Simulation summary

With r²SCAN, we obtain for Hf2N2Se (Immm) a strong optical absorption onset E$_{onset}$ at 10 μm⁻¹ of 3.444 eV, a spectral reflectance at 589 nm of 24.88 %, a 589 nm refractive index of 2.991, a k at 589 nm of 0.000 and a k at 193 nm of 1.366.

Calculations on Sr$_2$LaTaO$_6$ (R$\bar{3}$) with GGA-PBEsol yield a strong optical absorption onset E$_{onset}$ at 10 μm⁻¹ of 4.487 eV, a spectral reflectance at 589 nm of 13.86 %, a 589 nm refractive index of 2.186, a k at 589 nm of 0.000, a 193 nm refractive index of 1.995 and a k at 193 nm of 1.318.

With HSE, we obtain for In$_3$PAsSb (Pm) (-3.6% uniaxial strain along [100], other dimensions held) a strong optical absorption onset E$_{onset}$ at 10 μm⁻¹ of 2.054 eV, a spectral reflectance at 589 nm of 35.32 %, a 589 nm refractive index of 3.855, a 193 nm refractive index of 1.274 and a k at 193 nm of 2.558.

Calculations on ordered Cd$_{0.8}$Zn$_{0.2}$S (I$\bar{4}$m2) (-2.4% biaxial strain in the (001) plane, other dimensions held) with r²SCAN yield a strong optical absorption onset E$_{onset}$ at 10 μm⁻¹ of 3.337 eV, a spectral reflectance at 589 nm of 20.29 %, a 589 nm refractive index of 2.622, a 193 nm refractive index of 2.510 and a k at 193 nm of 1.829.

With GGA-PBEsol, we obtain for K2YAsO4 (P2/m) a strong optical absorption onset E$_{onset}$ at 10 μm⁻¹ of 3.585 eV, a spectral reflectance at 589 nm of 18.61 %, a 589 nm refractive index of 2.517, a k at 589 nm of 0.034, a 193 nm refractive index of 1.769 and a k at 193 nm of 1.905.

Calculations on PICl$_6$ (P$\bar{4}$2$_1$m) (at 4 GPa) with r²SCAN+D3(BJ) yield a strong optical absorption onset E$_{onset}$ at 10 μm⁻¹ of 3.224 eV, a spectral reflectance at 589 nm of 14.62 %, a 589 nm refractive index of 2.238, a k at 589 nm of 0.000, a 193 nm refractive index of 1.529 and a k at 193 nm of 0.492.

Calculations on ordered Sc$_{0.25}$Al$_{0.75}$N (Amm2) (C2 order) with r²SCAN yield a strong optical absorption onset E$_{onset}$ at 10 μm⁻¹ of 4.519 eV, a spectral reflectance at 589 nm of 15.56 %, a 589 nm refractive index of 2.303, a k at 589 nm of 0.000, a 193 nm refractive index of 2.313 and a k at 193 nm of 1.430.

Calculations on BaNiS2O8 (R-3) (on the lattice of BaNiSe2O8) with PBE0 yield a strong optical absorption onset E$_{onset}$ at 10 μm⁻¹ of 7.457 eV, a spectral reflectance at 589 nm of 5.147 %, a 589 nm refractive index of 1.587, a k at 589 nm of 0.000, a 193 nm refractive index of 1.726 and a k at 193 nm of 0.000.